Computed values

compound, symmetry, system, method, remark, theoretical band gap [eV]
AuInSe₂, "R3̄m, #166", -, HSE06 hybrid DFT, -, 0.8
AuGaS₂, "P3m1, #156", -, HSE06 with spin-orbit coupling, -, 1.1
Cd₃O₂S, "Cc, #9", -, HSE06 hybrid DFT, -, 1.1
Sr₂LaSbO₆, "P2₁/c, #14", -, HSE06 hybrid DFT, -, 5.5
PbYCuS3, Pnma, -, HSE06 hybrid DFT, -, 2.5
defect chalcopyrite HgAl₂Te₄, -, -, HSE06 hybrid DFT, -, 1.9
ordered LaI₁.₅Cl₁.₅, "P6̄, #174", -, HSE06 hybrid DFT, -, 3.9
In₄S₃, "Pnnm, #58", start: r²SCAN, GW (G0W0@r²SCAN), -, 1.2
SrCaYBiO₆, "P2₁, #4", -, G0W0 with spin-orbit coupling, -, 4.4
CeRuGa2, P21/m, -, r2SCAN meta-GGA, -, 0.0
Ag3ScCl6, R-3, -, DD-r²SCANH with spin-orbit coupling, -, 5.3
MgGeTeO6, P312, -, HSE06 hybrid DFT, -, 4.9
metanatrolite (Na₂Al₂Si₃O₁₀), "C2, #5", -, GW (G0W0@r²SCAN), -, 8.3
Sr2PH, P21/c, -, HSE06 hybrid DFT, -, 2.3
ScGa₂₄B₇N₃₂, "P1, #1", no spin, r2SCAN meta-GGA, -, 2.6
Ba₂CaTeO₆, "Fm3̄m, #225", -, evGW0, -, 6.3
ordered Na₁.₅Li₀.₅Ga₂Se₃, "C2/m, #12", -, HSE06 hybrid DFT, -, 2.2
Si₂ON₂, "Cmc2₁, #36", -, HSE06 hybrid DFT, -, 6.6
Na₂Mg₃I₈, "R3̄m, #166", -, HSE06 hybrid DFT, -, 4.2
SrAs₂O₆, "P3̄1m, #162", -, HSE06 hybrid DFT, -, 5.5
MgBe2Te3, Cc, start: r²SCAN, GW (G0W0@r²SCAN), -, 3.4
Zn₂Ta₂O₇, "C2, #5", no spin, r²SCANh, -, 4.8
Hf₃GeO₈, "I4̄2m, #121", -, DD-r²SCANH with spin-orbit coupling, -, 7.2
KTbGeS₄, "P2₁, #4", -, HSE06 hybrid DFT, 4f levels left out, 3.5
HoSbO₄, "P1̄, #2", -, HSE06 hybrid DFT, 4f levels left out, 4.3
KBi(CO3)2, C2/c, -, HSE06 hybrid DFT, -, 5.9
CuCSeO₃F₃, "R3̄, #148", -, HSE06 hybrid DFT, -, 1.3
Sr₇MnZr₈(BO₃)₁₆, "R3̄, #148", -, r²SCAN0, -, 7.3
Sr₃AlAs₃, "Cmce, #64", -, HSE06 hybrid DFT, -, 1.6
Ag₃SbS₄, "Pmn2₁, #31", -, DD-r²SCANH with spin-orbit coupling, -, 1.3
ordered ZnTe₀.₂S₀.₈, "R3m, #160", start: HSE06, G0W0@HSE06 with spin-orbit coupling, -, 1.4
Ag₂HgSiSeS₃, "Cm, #8", -, HSE06 hybrid DFT, -, 1.3